The reaction [C11H19O2]* + RuO4 → [C11H19O2]O2RuO2* at a full inhibitor layer of 2,2,6,6-tetramethyl-3,5-heptanedione (enol) (bound by Hthd + OH* → C11H19O2* + H2O; 1.4 per nm²) on amorphous SiO2 film surface with an areal OH density of 4.1/nm² (1.45 nm² cell) was studied in HSE06-D3(BJ)//r2SCAN+rVV10 (remark: not checked against measurements; one patch of a glass that a learned potential made; the reference layer relaxed to a lower form; the slab has a lower form), where its transition-state energy referenced to the reactants at infinite separation equals 0.13 eV, its E_TS − E_IS, with the adsorbed state as initial state (IS) equals 0.60 eV and its reaction energy to the adsorbed products, relative to the separated reactants equals -1.90 eV.